First-principles data

With r2SCAN+rVV10, we obtain for triclinic PtC10N2H10Cl2 (space group P-1) an average electron effective mass of 1.40 m0.